Simulation summary

formula	system	method	remark	result
amorphous In-Ga-Zn oxide (In:Ga:Zn = 2:1:2)	Zn atom (bonded to 4 O; 3.57 Å from the defect) at interstitial H (charge -1; as H on metal; nearest metals Zn at 1.6 Å, In at 2.0 Å, Zn at 2.8 Å, Zn at 3.5 Å and Zn at 3.6 Å)	LAK on r²SCAN geometries	such values missed their lab check; a learned potential made the glass; usually not the lowest form at this charge	C_Q(⁶⁷Zn) -19.0 MHz
amorphous InGaZnO4	Zn atom (bonded to 4 O; 3.07 Å from the defect) at an O vacancy holding two H (charge +2; as one H on metal and a hydroxyl; the missing O was bonded to 1 In and 2 Ga; nearest metals Ga at 1.9 Å, Ga at 2.1 Å, In at 2.3 Å, Zn at 2.9 Å and Zn at 3.1 Å)	HSE06 on r²SCAN geometries	such values missed their lab check; a learned potential made the glass; includes a lasting rearrangement of the glass	C_Q(⁶⁷Zn) -26.1 MHz
amorphous ternary oxide containing indium and zinc in a mole ratio of 1 to 3	Zn atom (bonded to 4 O at 1.89 to 2.04 Å) (the higher in coupling of 2 such), quenched, defect-free, sample ID 3	LAK on r²SCAN geometries	such values missed their lab check; a learned potential made the glass	C_Q(⁶⁷Zn) -19.1 MHz
amorphous indium gallium zinc oxide with an atomic ratio of In:Ga:Zn = 1:1:2	Zn atom (bonded to 4 O; 3.77 Å from the defect) at interstitial H (charge -1; as H on metal; nearest metals Zn at 1.7 Å, In at 1.9 Å, Zn at 3.2 Å, Ga at 3.3 Å and Ga at 3.3 Å)	HSE06 on r²SCAN geometries	such values missed their lab check; a learned potential made the glass; usually not the lowest form at this charge	C_Q(⁶⁷Zn) -24.6 MHz
amorphous In-Ga-Zn oxide (In:Ga:Zn = 1:1:4)	Zn atom (bonded to 4 O; to 5 O without the defect; 2.58 Å from the defect) at an O vacancy (charge 0; the missing O was bonded to 1 Ga and 3 Zn; nearest metals Zn at 1.5 Å, Ga at 1.6 Å, Zn at 2.2 Å, Zn at 2.6 Å and Zn at 2.8 Å)	HSE06 on r²SCAN geometries	such values missed their lab check; a learned potential made the glass; includes a lasting rearrangement of the glass	C_Q(⁶⁷Zn) 30.7 MHz
amorphous ternary oxide containing indium and zinc in a mole ratio of 1 to 5	Zn atom (bonded to 4 O; 3.19 Å from the defect) at interstitial H (charge -1; as H on metal; nearest metals Zn at 1.7 Å, Zn at 1.9 Å, Zn at 2.3 Å, Zn at 2.6 Å and Zn at 3.1 Å)	r²SCAN	such values missed their lab check; a learned potential made the glass; usually not the lowest form at this charge	C_Q(⁶⁷Zn) -17.1 MHz; EFG asymmetry parameter η 0.26
amorphous indium gallium zinc oxide with an atomic ratio of In:Ga:Zn = 3:1:1	Zn atom (bonded to 5 O at 1.92 to 2.28 Å), quenched, defect-free, sample ID 1	HSE06 on r²SCAN geometries	such values missed their lab check; a learned potential made the glass	C_Q(⁶⁷Zn) -22.1 MHz
amorphous ternary oxide containing gallium and zinc in a mole ratio of 1 to 1	Zn atom (bonded to 4 O; 3.12 Å from the defect) at interstitial H (charge -1; as a hydroxyl; nearest metals Ga at 2.5 Å, Ga at 2.5 Å, Zn at 2.5 Å, Zn at 2.6 Å and Zn at 2.8 Å)	LAK on r²SCAN geometries	such values missed their lab check; a learned potential made the glass; metals trap two of the electrons, and in HSE06 such forms are almost never as stable as charge +1	C_Q(⁶⁷Zn) -13.3 MHz